Relaxed structures from a DFT study of these cases:
- Pd in place of one Ru atom in the top plane of the stepped Ru(10-15) surface
- Pd in place of one Ru atom 0.8 Å below the stepped Ru(10-15) surface
- Pd in place of one Ru atom 2.3 Å below the stepped Ru(10-15) surface
- Pd in place of one Ru atom 3.9 Å below the stepped Ru(10-15) surface

They can include metastable forms, forms that only their symmetry keeps from distorting, and reference structures, such as a clean host or a free molecule. Many lattices were held, and may come from another functional. Learned potentials proposed many of the starting structures, and made any amorphous part.

A slab (1 Pd and 77 Ru atoms), relaxed in rev-vdW-DF2 with the first 21 atoms held:
78
Lattice="12.5576 0 0 -0.8766 8.0795 0 0 0 23.3" pbc="T T F"
Ru 1.042 0.113 5.5
Ru 0.75 2.806 5.5
Ru 0.458 5.499 5.5
Ru 6.737 2.093 5.634
Ru 6.444 4.787 5.634
Ru 6.152 7.48 5.634
Ru 11.262 1.222 6.303
Ru 10.97 3.915 6.303
Ru 10.678 6.608 6.303
Ru 4.691 0.509 6.437
Ru 4.399 3.202 6.437
Ru 4.107 5.895 6.437
Ru 8.925 2.331 7.106
Ru 8.632 5.024 7.106
Ru 8.34 7.717 7.106
Ru 2.354 1.618 7.24
Ru 2.061 4.311 7.24
Ru 1.769 7.004 7.24
Ru 6.879 0.746 7.909
Ru 6.587 3.439 7.909
Ru 6.295 6.133 7.909
Ru 0.293 0.031 7.947
Ru 0.001 2.723 7.946
Ru -0.291 5.416 7.945
Ru 4.544 1.852 8.669
Ru 4.243 4.547 8.661
Ru 3.959 7.245 8.671
Ru 10.531 1.144 8.794
Ru 10.241 3.836 8.791
Ru 9.948 6.53 8.792
Ru 2.498 0.271 9.493
Ru 2.206 2.965 9.494
Ru 1.913 5.656 9.495
Ru 8.195 2.255 9.614
Ru 7.904 4.946 9.617
Ru 7.611 7.636 9.615
Ru 0.145 1.378 10.252
Ru -0.14 4.072 10.255
Ru -0.437 6.763 10.252
Ru 6.151 0.667 10.436
Ru 5.858 3.368 10.432
Ru 5.568 6.045 10.432
Ru 10.374 2.488 11.092
Ru 10.087 5.182 11.085
Ru 9.79 7.876 11.092
Ru 3.797 1.769 11.23
Ru 3.509 4.467 11.24
Ru 3.21 7.165 11.231
Ru 8.345 0.906 11.898
Ru 8.053 3.601 11.908
Ru 7.762 6.291 11.908
Ru 1.755 0.19 12.022
Ru 1.46 2.879 12.016
Ru 1.167 5.579 12.016
Ru 6.013 2.027 12.691
Ru 5.694 4.706 12.706
Ru 5.43 7.39 12.69
Ru 11.99 1.305 12.812
Ru 11.697 3.998 12.816
Ru 11.4 6.688 12.817
Ru 3.921 0.426 13.534
Ru 3.624 3.116 13.5
Ru 3.331 5.808 13.501
Ru 9.347 5.103 13.636
Ru 9.611 2.416 13.661
Ru 9.03 7.782 13.658
Ru 1.562 1.53 14.237
Ru 1.289 4.225 14.226
Ru 0.974 6.917 14.237
Ru 7.571 0.823 14.357
Ru 7.33 3.493 14.358
Ru 7.032 6.243 14.359
Ru 11.872 2.657 14.958
Ru 11.588 5.341 14.966
Ru 11.287 8.044 14.959
Ru 5.335 1.891 15.102
Ru 4.737 7.377 15.1
Pd 5.017 4.632 15.275

A slab (1 Pd and 77 Ru atoms), relaxed in rev-vdW-DF2 with the first 21 atoms held:
78
Lattice="12.5576 0 0 -0.8766 8.0795 0 0 0 23.3" pbc="T T F"
Ru 1.042 0.113 5.5
Ru 0.75 2.806 5.5
Ru 0.458 5.499 5.5
Ru 6.737 2.093 5.634
Ru 6.444 4.787 5.634
Ru 6.152 7.48 5.634
Ru 11.262 1.222 6.303
Ru 10.97 3.915 6.303
Ru 10.678 6.608 6.303
Ru 4.691 0.509 6.437
Ru 4.399 3.202 6.437
Ru 4.107 5.895 6.437
Ru 8.925 2.331 7.106
Ru 8.632 5.024 7.106
Ru 8.34 7.717 7.106
Ru 2.354 1.618 7.24
Ru 2.061 4.311 7.24
Ru 1.769 7.004 7.24
Ru 6.879 0.746 7.909
Ru 6.587 3.439 7.909
Ru 6.295 6.133 7.909
Ru 0.293 0.03 7.949
Ru -0.289 5.416 7.949
Ru 0.001 2.724 7.951
Ru 4.537 1.854 8.659
Ru 4.244 4.549 8.661
Ru 3.952 7.24 8.661
Ru 10.53 1.143 8.792
Ru 10.238 3.837 8.792
Ru 9.946 6.53 8.792
Ru 2.496 0.27 9.491
Ru 2.204 2.965 9.491
Ru 1.918 5.657 9.501
Ru 8.193 2.252 9.618
Ru 7.902 4.947 9.611
Ru 7.612 7.637 9.611
Ru 0.144 1.377 10.256
Ru -0.148 4.071 10.256
Ru -0.435 6.763 10.252
Ru 6.137 0.668 10.425
Ru 5.847 3.358 10.424
Ru 5.561 6.053 10.433
Ru 10.372 2.489 11.086
Ru 10.083 5.182 11.089
Ru 9.792 7.875 11.09
Ru 3.795 1.774 11.225
Ru 3.509 4.464 11.23
Ru 3.215 7.163 11.23
Ru 8.334 0.9 11.901
Ru 8.041 3.602 11.901
Ru 7.735 6.29 11.882
Ru 1.755 0.187 12.012
Ru 1.468 2.884 12.013
Ru 1.171 5.575 12.014
Ru 6.007 2.015 12.697
Ru 5.722 4.714 12.683
Ru 5.43 7.395 12.683
Ru 11.981 1.298 12.821
Ru 11.686 4.002 12.822
Ru 11.405 6.689 12.821
Ru 3.915 0.424 13.54
Ru 3.625 3.119 13.54
Ru 3.347 5.812 13.517
Ru 9.63 2.409 13.643
Ru 9.374 5.094 13.617
Ru 9.079 7.812 13.617
Ru 1.573 1.534 14.22
Ru 1.276 4.224 14.227
Ru 0.993 6.914 14.228
Ru 7.559 0.861 14.361
Ru 7.276 3.475 14.361
Pd 7.064 6.217 14.529
Ru 11.885 2.654 14.97
Ru 11.598 5.348 14.974
Ru 11.309 8.046 14.971
Ru 5.299 1.935 15.109
Ru 5.005 4.595 15.096
Ru 4.705 7.358 15.095

A slab (1 Pd and 77 Ru atoms), relaxed in rev-vdW-DF2 with the first 21 atoms held:
78
Lattice="12.5576 0 0 -0.8766 8.0795 0 0 0 23.3" pbc="T T F"
Ru 1.042 0.113 5.5
Ru 0.75 2.806 5.5
Ru 0.458 5.499 5.5
Ru 6.737 2.093 5.634
Ru 6.444 4.787 5.634
Ru 6.152 7.48 5.634
Ru 11.262 1.222 6.303
Ru 10.97 3.915 6.303
Ru 10.678 6.608 6.303
Ru 4.691 0.509 6.437
Ru 4.399 3.202 6.437
Ru 4.107 5.895 6.437
Ru 8.925 2.331 7.106
Ru 8.632 5.024 7.106
Ru 8.34 7.717 7.106
Ru 2.354 1.618 7.24
Ru 2.061 4.311 7.24
Ru 1.769 7.004 7.24
Ru 6.879 0.746 7.909
Ru 6.587 3.439 7.909
Ru 6.295 6.133 7.909
Ru 0.296 0.029 7.948
Ru 0.003 2.725 7.948
Ru -0.293 5.416 7.953
Ru 4.538 1.854 8.661
Ru 4.245 4.549 8.664
Ru 3.953 7.239 8.665
Ru 10.535 1.144 8.802
Ru 10.237 3.841 8.792
Ru 9.946 6.526 8.793
Ru 2.499 0.27 9.494
Ru 2.206 2.964 9.493
Ru 1.913 5.657 9.494
Ru 8.188 2.253 9.617
Ru 7.895 4.945 9.612
Ru 7.604 7.637 9.617
Ru 0.159 1.379 10.212
Ru -0.142 4.066 10.254
Ru -0.435 6.767 10.254
Ru 6.15 0.667 10.433
Ru 5.852 3.359 10.429
Ru 5.564 6.052 10.429
Ru 10.347 2.502 11.059
Ru 10.073 5.181 11.084
Ru 9.768 7.858 11.059
Ru 3.796 1.772 11.24
Ru 3.498 4.459 11.238
Ru 3.205 7.165 11.238
Ru 8.357 0.908 11.916
Ru 8.049 3.592 11.908
Ru 7.755 6.298 11.908
Ru 1.768 0.186 12.019
Ru 1.475 2.887 12.02
Ru 1.17 5.574 12.018
Ru 6.01 2.016 12.698
Ru 5.714 4.708 12.701
Ru 5.424 7.399 12.697
Pd 11.955 1.299 12.781
Ru 11.682 4.031 12.816
Ru 11.397 6.651 12.814
Ru 3.347 5.811 13.541
Ru 3.92 0.427 13.553
Ru 3.633 3.115 13.55
Ru 9.355 5.104 13.63
Ru 9.619 2.436 13.693
Ru 9.042 7.767 13.691
Ru 1.573 1.53 14.248
Ru 1.278 4.229 14.227
Ru 0.989 6.91 14.226
Ru 7.563 0.821 14.37
Ru 7.278 3.504 14.366
Ru 6.986 6.217 14.364
Ru 11.857 2.703 14.989
Ru 11.616 5.35 15.003
Ru 11.287 7.984 14.988
Ru 5.329 1.939 15.119
Ru 5.037 4.635 15.121
Ru 4.748 7.325 15.118

A slab (1 Pd and 77 Ru atoms), relaxed in rev-vdW-DF2 with the first 21 atoms held:
78
Lattice="12.5576 0 0 -0.8766 8.0795 0 0 0 23.3" pbc="T T F"
Ru 1.042 0.113 5.5
Ru 0.75 2.806 5.5
Ru 0.458 5.499 5.5
Ru 6.737 2.093 5.634
Ru 6.444 4.787 5.634
Ru 6.152 7.48 5.634
Ru 11.262 1.222 6.303
Ru 10.97 3.915 6.303
Ru 10.678 6.608 6.303
Ru 4.691 0.509 6.437
Ru 4.399 3.202 6.437
Ru 4.107 5.895 6.437
Ru 8.925 2.331 7.106
Ru 8.632 5.024 7.106
Ru 8.34 7.717 7.106
Ru 2.354 1.618 7.24
Ru 2.061 4.311 7.24
Ru 1.769 7.004 7.24
Ru 6.879 0.746 7.909
Ru 6.587 3.439 7.909
Ru 6.295 6.133 7.909
Ru 0.292 0.03 7.954
Ru -0.003 2.723 7.951
Ru -0.294 5.416 7.951
Ru 4.24 4.548 8.636
Ru 4.537 1.857 8.665
Ru 3.953 7.239 8.666
Ru 10.532 1.144 8.793
Ru 10.239 3.836 8.795
Ru 9.945 6.53 8.794
Ru 2.495 0.272 9.49
Ru 2.195 2.953 9.474
Ru 1.898 5.667 9.476
Ru 8.186 2.257 9.619
Ru 7.899 4.946 9.615
Ru 7.603 7.632 9.621
Ru 0.143 1.376 10.254
Ru -0.141 4.072 10.254
Ru -0.441 6.765 10.252
Ru 6.148 0.667 10.433
Ru 5.875 3.354 10.426
Ru 5.581 6.064 10.426
Ru 10.369 2.488 11.087
Ru 10.08 5.182 11.088
Ru 9.787 7.877 11.093
Ru 3.798 1.739 11.24
Pd 3.506 4.469 11.244
Ru 3.205 7.199 11.241
Ru 8.344 0.907 11.908
Ru 8.057 3.601 11.908
Ru 7.764 6.294 11.907
Ru 1.754 0.191 12.019
Ru 1.446 2.867 12.016
Ru 1.149 5.59 12.017
Ru 6.008 2.021 12.703
Ru 5.736 4.712 12.715
Ru 5.425 7.398 12.703
Ru 11.992 1.313 12.817
Ru 11.687 3.997 12.822
Ru 11.409 6.684 12.818
Ru 3.926 0.428 13.55
Ru 9.636 2.408 13.648
Ru 3.641 3.098 13.592
Ru 9.345 5.104 13.643
Ru 3.343 5.839 13.591
Ru 9.043 7.797 13.663
Ru 1.568 1.541 14.239
Ru 1.281 4.225 14.22
Ru 0.987 6.911 14.24
Ru 7.574 0.823 14.362
Ru 7.278 3.514 14.37
Ru 6.986 6.212 14.37
Ru 11.886 2.66 14.972
Ru 11.598 5.347 14.973
Ru 11.282 8.041 14.961
Ru 5.333 1.947 15.128
Ru 5.041 4.636 15.121
Ru 4.749 7.322 15.127
